Calculated properties

elemental selenium (Se) [R-3m, #166], at 1 GPa by LDA (remark: doubtful: it includes the strain energy of another functional's geometry) → enthalpy relative to the P3221 structure 63.50 meV/atom